DFT results

At the LAK on r²SCAN geometries level, InP:Sc (F-43m, N_Sc = 3.1×10²⁰ cm⁻³, 1.56% of In sites) (ordered neutral dopants, r2SCAN+rVV10 lattice parameters of the pristine host, spin-orbit coupling neglected) (remark: not checked against measurements) shows a mean energy of the Sc d level in the conduction band relative to the VBM of 2.45 eV, a lower edge of the Sc d level in the conduction band relative to the VBM of 2.25 eV, a top of the Sc-derived d level resonant in the conduction band, referenced to Ev of 2.90 eV, a fractional occupation of the Sc d level in the conduction band of 0.0 % and a projection of the conduction-band Sc d level onto the Sc atom of 54 %.